Calculated properties

AM05 predicts that Ba2SiSe3S2 (space group Cm) (remark: doubtful: it includes the strain energy of another functional's geometry) has an energy of mixing from Ba2SiSe5 and Ba2SiS5 in the Cm structure of 13.88 meV/atom. AM05 predicts that Ba2 S4 Se1 Si1 (space group Cm, #8) (remark: doubtful: it includes the strain energy of another functional's geometry) has an energy of mixing from Ba2SiSe5 and Ba2SiS5 in the Cm structure of 5.266 meV/atom.